Simulation summary

According to the RPA on the spins' coupling (on r2SCAN+U's orbitals), Mg4VO5 in I4/m has a lead of parallel spins by the RPA of -37 meV per magnetic atom and a coupling across one anion by the RPA of -18.7 meV.